{"compound": "the reaction Rh(C2H4)2(acac)* → Rh(C2H4)2* + acac* on Rh(111) precovered with 10.2 O per nm²", "system": "1.57 nm² cell, acac: acetylacetonate", "method": "r2SCAN+rVV10//rev-vdW-DF2", "remark": "the same calculation in rev-vdW-DF2 missed its lab check on clean surfaces' barriers; the energy of spin polarization is rev-vdW-DF2's; the slab's lower magnetic state isn't used; it binds differently on the clean surface", "change in transition-state energy from the clean surface, with both energies relative to the gas [eV]": 2.63}
{"compound": "splitting of surface-bound SiH2Cl2 into surface-bound SiH2Cl and Cl on the Co/Si-terminated (100) face of CoSi already carrying 13.7 adsorbed silicon atoms per square nanometer", "system": "1.17 nm² of surface per periodic cell", "method": "RPBE//rev-vdW-DF2", "remark": "it binds differently on the clean surface", "change in transition-state energy from the clean surface, with both energies relative to the gas [eV]": 1.31}
{"compound": "dissociation of W(CH3)6* into W(CH2)(CH3)5* and H* on the Si-terminated (112) surface of tetragonal WSi2 precovered with 14.5 Si/nm²", "system": "1.24 nm² of surface per periodic cell", "method": "RPBE//rev-vdW-DF2", "remark": "the search may have missed a lower arrangement of the layer; a lower path, on which other bonds change too, may exist; the barrier may be too low, as DFT didn't follow the whole path; it binds differently on the clean surface; the clean surface's value is doubtful", "change in transition-state energy from the clean surface, with both energies relative to the gas [eV]": 0.82}
{"compound": "SiH2I2* → SiHI2* + H* on Si-terminated IrSi(011) (b < a < c) with 5.1 F nm⁻² preadsorbed", "system": "1.57 nm² of surface per periodic cell", "method": "optB88-vdW//rev-vdW-DF2", "remark": "the same calculation in rev-vdW-DF2 missed its lab check on clean surfaces' barriers; the saddle is mainly another motion than the bond's breaking; the clean surface's value is doubtful", "change in transition-state energy from the clean surface, with both energies relative to the gas [eV]": -0.15}
{"compound": "the reaction SiH3CH3* → SiH2CH3* + H* on Si-terminated tetragonal MoSi2(112) precovered with 3.6 (Cp) per nm²", "system": "1.65 nm² cell", "method": "r2SCAN+rVV10//rev-vdW-DF2", "remark": "the same calculation in rev-vdW-DF2 missed its lab check on clean surfaces' barriers; the layer rearranges into a higher form than its reference, and a lower one may exist; the search may have missed a lower arrangement of the layer; the clean surface's cell may differ in width; it binds differently on the clean surface", "change in transition-state energy from the clean surface, with both energies relative to the gas [eV]": 0.68}
{"compound": "step MoOCl4* + B* → MoOCl3* + BCl* on Mo(321) with a preadsorbed B coverage of 16.2 nm⁻²", "system": "1.11 nm² of surface per periodic cell", "method": "RPBE//rev-vdW-DF2", "remark": "the surface itself rearranges; the search may have missed a lower arrangement of the layer; the clean surface's value is doubtful", "change in transition-state energy from the clean surface, with both energies relative to the gas [eV]": 2.42}
{"compound": "NbCl5(ads) → NbCl4(ads) + Cl(ads) on Si-terminated NbSi2(10-12), CH3-precovered at 6.5 nm⁻²", "system": "1.53 nm² of surface per periodic cell", "method": "RPBE//rev-vdW-DF2", "remark": "the surface itself rearranges; the layer rearranges into a higher form than its reference, and a lower one may exist; may include a further rebuilding of the surface; getting through the layer probably has a higher barrier; it binds differently on the clean surface", "change in transition-state energy from the clean surface, with both energies relative to the gas [eV]": 3.58}
{"compound": "the reaction Ir(acac)3* → Ir(acac)2* + acac* on Ir(211) precovered with 2.2 B per nm²", "system": "1.82 nm² cell, acac: acetylacetonate", "method": "r2SCAN+rVV10//rev-vdW-DF2", "remark": "the same calculation in rev-vdW-DF2 missed its lab check on clean surfaces' barriers; DFT didn't follow the whole path; the clean surface's value is doubtful", "change in transition-state energy from the clean surface, with both energies relative to the gas [eV]": -0.18}
{"compound": "reaction Ru(CH3)Cp(CO)2* → Ru(CH3)Cp(CO)* + CO* on Ru(0001) precovered with 1.9 (Cp) per nm²", "system": "1.59 nm² of surface per periodic cell", "method": "r2SCAN+rVV10//rev-vdW-DF2", "remark": "the same calculation in rev-vdW-DF2 missed its lab check on clean surfaces' barriers; the clean surface's value is doubtful", "change in transition-state energy from the clean surface, with both energies relative to the gas [eV]": 0.11}
{"compound": "the reaction Ni(tmeda)Cl2* → Ni(CH3N(CH2)CH2CH2N(CH3)CH3)Cl2* + H* on Ni/Si-terminated NiSi(111) precovered with 7.8 Ni per nm²", "system": "1.54 nm² cell, tmeda: tetramethylethylenediamine", "method": "optB88-vdW//rev-vdW-DF2", "remark": "the same calculation in rev-vdW-DF2 missed its lab check on clean surfaces' barriers; the clean surface's value is doubtful; it binds differently on the clean surface", "change in transition-state energy from the clean surface, with both energies relative to the gas [eV]": -1.14}
{"compound": "SiH3CH3(ads) → SiH2CH3(ads) + H(ads) on Mo3Si(110) (Si termination, Si precoverage 8.9 nm⁻²)", "system": "1.35 nm² of surface per periodic cell", "method": "RPBE//rev-vdW-DF2", "remark": "the barrier may be too low, as DFT didn't follow the whole path; it binds differently on the clean surface", "change in transition-state energy from the clean surface, with both energies relative to the gas [eV]": 1.26}
{"compound": "SiH2Cl2(ads) → SiHCl2(ads) + H(ads) on Si-terminated CoSi2(111) at a Cp precoverage of 4.0 nm⁻²", "system": "1.49 nm² of surface per periodic cell", "method": "RPBE//rev-vdW-DF2", "remark": "the layer has a lower arrangement that the search missed; the layer rearranges into a higher form than its reference, and a lower one may exist; the clean surface's cell may differ in width; the clean surface's value is doubtful", "change in transition-state energy from the clean surface, with both energies relative to the gas [eV]": 1.44}
{"compound": "the reaction Ni(Me-amd)2* → Ni(Me-amd)* + Me-amd* on Al/Ni-terminated NiAl(110) precovered with 7.3 CH3 per nm²", "system": "1.64 nm² cell, Me-amd: N,N'-dimethylacetamidinate", "method": "r2SCAN+rVV10//rev-vdW-DF2", "remark": "the same calculation in rev-vdW-DF2 missed its lab check on clean surfaces' barriers; it binds differently on the clean surface", "change in transition-state energy from the clean surface, with both energies relative to the gas [eV]": 1.79}
{"compound": "reaction Si3H8* → SiH3SiHSiH3* + H* on Si-terminated MnP-type RhSi(011) (axes b < a < c) precovered with 4.4 PF3 per nm²", "system": "1.58 nm² of surface per periodic cell", "method": "rev-vdW-DF2", "remark": "this method missed its lab check on clean surfaces' barriers; the clean surface was searched harder than the layer; it binds differently on the clean surface", "change in transition-state energy from the clean surface, with both energies relative to the gas [eV]": 0.40}
{"compound": "H2* → 2 H* on Al/Ir-terminated IrAl(110) at 8.8 Cl nm⁻² precoverage", "system": "1.02 nm² of surface per periodic cell", "method": "rev-vdW-DF2", "remark": "this method missed its lab check on clean surfaces' barriers; the barrier may be too low, as DFT didn't follow the whole path; the clean surface's value is doubtful; it binds differently on the clean surface", "change in transition-state energy from the clean surface, with both energies relative to the gas [eV]": 1.47}
{"compound": "decomposition of surface-bound SiHCl3 to surface-bound SiHCl2 and Cl on Si-terminated PtSi(011) (b < a < c) bearing an Si precoverage of 15.8 per nm²", "system": "1.58 nm² of surface per periodic cell", "method": "RPBE//rev-vdW-DF2", "remark": "the search may have missed a lower arrangement of the layer; the saddle is mainly another motion than the bond's breaking; the clean surface's value is doubtful; it binds differently on the clean surface", "change in transition-state energy from the clean surface, with both energies relative to the gas [eV]": 0.10}